Simulation summary

Calculations on Cs2Pb3F8 (space group C2/m) with r2SCAN yield a convex hull distance ΔE_hull of 76 meV atom⁻¹, a cohesive energy of 3.89 eV atom⁻¹, a density of 5.24 g/cm3 and a SOC-corrected formation energy of -2.513 eV atom⁻¹.